With r2SCAN meta-GGA, we obtain for AsGa3NSb (100) [No. 44] (11.2 Å thin film) an average nearest-neighbor distance of 2.240 Å, a geometric slab thickness excluding atomic radii of 10.39 Å and a separation of the closest pair of atoms of 1.912 Å.

With r2SCAN+D3(BJ), we obtain for a sheet of AcBrFI [No. 160] (thickness of 3 layers) an average nearest-neighbor distance of 2.926 Å, a separation of the outermost nuclei along the surface normal of 19.23 Å and an average spacing between neighboring layers of 7.485 Å.

With DFT (PBEsol), we obtain for a (110) film of CuNiY (~9 Å thick, indexed on the ordered crystal's axes, outermost Cu replaced by Ag) an average nearest-neighbor distance of 2.475 Å, a separation of the outermost nuclei along the surface normal of 8.583 Å and a nearest-neighbor distance between a substituted site and the rest of the film of 2.499 Å.

Calculations on In3Ti (100) [No. 139] (6.2 Å thin film) with r2SCAN meta-GGA yield an average nearest-neighbor distance of 2.979 Å, a geometric slab thickness excluding atomic radii of 4.524 Å and a separation of the closest pair of atoms of 2.817 Å.

With HSE06 hybrid DFT, we obtain for ordered In0.4Ga0.2Al0.4Sb (100) [No. 119] (6.7 Å thin film) an average nearest-neighbor distance of 2.718 Å, a geometric slab thickness excluding atomic radii of 5.190 Å and a separation of the closest pair of atoms of 2.660 Å.

With r2SCAN meta-GGA, we obtain for In2Ni6SbSn (11-20) [No. 187] (6.2 Å thin film) an average nearest-neighbor distance of 2.477 Å, a geometric slab thickness excluding atomic radii of 4.483 Å and a separation of the closest pair of atoms of 2.401 Å.

With r2SCAN meta-GGA, we obtain for MoTaW4 (010) [No. 11] (8.9 Å thin film) an average nearest-neighbor distance of 2.683 Å, a geometric slab thickness excluding atomic radii of 6.731 Å and a separation of the closest pair of atoms of 2.650 Å.

With DFT (PBEsol), we obtain for the (11-20) surface of Ni3Fe [R-3m] (7.4 Å film) an average nearest-neighbor distance of 2.374 Å, a geometric slab thickness excluding atomic radii of 6.122 Å and a separation of the closest pair of atoms of 2.347 Å.

Calculations on the (010) surface of CaMg2Rh [Pnma] (11.7 Å film) with r2SCAN meta-GGA yield an average nearest-neighbor distance of 2.744 Å, a geometric slab thickness excluding atomic radii of 10.74 Å and a separation of the closest pair of atoms of 2.633 Å.

Calculations on Mn3P (001) [No. 63] (5.2 Å thin film) with r2SCAN meta-GGA (remark: not the ground state) yield an average nearest-neighbor distance of 2.405 Å, a geometric slab thickness excluding atomic radii of 3.863 Å and a separation of the closest pair of atoms of 2.337 Å.

Calculations on the (110) surface of Sc3HfCu2 [P4mm] (9.0 Å film) with DFT (PBEsol) yield an average nearest-neighbor distance of 2.637 Å, a geometric slab thickness excluding atomic radii of 6.769 Å and a separation of the closest pair of atoms of 2.590 Å.

Calculations on the (010) surface of TiTaAl2C4 [C2/m] (4.6 Å film) with r2SCAN meta-GGA yield an average nearest-neighbor distance of 2.108 Å, a geometric slab thickness excluding atomic radii of 3.220 Å and a separation of the closest pair of atoms of 2.043 Å.

Calculations on the (100) surface of Rh3Sn4 [C2/m] (6.3 Å film) with r2SCAN meta-GGA yield an average nearest-neighbor distance of 2.612 Å, a geometric slab thickness excluding atomic radii of 4.857 Å and a separation of the closest pair of atoms of 2.577 Å.

With r2SCAN meta-GGA, we obtain for As2C2HfTa3 (11-20) [No. 156] (6.6 Å thin film) an average nearest-neighbor distance of 2.259 Å, a geometric slab thickness excluding atomic radii of 5.781 Å and a separation of the closest pair of atoms of 2.102 Å.

With DFT (PBEsol), we obtain for a (0001) film of AlSiTa (roughly 11 Å in thickness, outermost Al sites occupied by Ge) an average nearest-neighbor distance of 2.617 Å, a separation of the outermost nuclei along the surface normal of 9.215 Å and a nearest-neighbor distance between a substituted site and the rest of the film of 2.718 Å.

Calculations on a sheet of GaGeSbSe [No. 156] (thickness of 2 layers) with HSE06+D3 yield an average nearest-neighbor distance of 2.495 Å, a separation of the outermost nuclei along the surface normal of 12.94 Å and an average spacing between neighboring layers of 8.189 Å.